Zr2AsSe6 (C2/m, No. 12)
functional: r2SCAN+rVV10
shear modulus μ: 12.6 GPa
tensile modulus: 33.4 GPa
ν: 0.33
density ρ: 5.31 g/cm^3
hydrostatic bulk modulus: 25.3 GPa
AU: 10